Crystal; Symmetry; Functional; MLIP equilibrium volume V0 [Å³/atom]; Energy of formation from structural optimisation using only a machine-learning force field [eV atom⁻¹]; E_hull (ML potential only, no DFT relaxation) [meV/atom]
Ac₇Pt₄As₆; R3̄m, No. 166; the learned potential PET-MAD, at its own relaxed structure and not DFT's; 28.03; -1.471; 6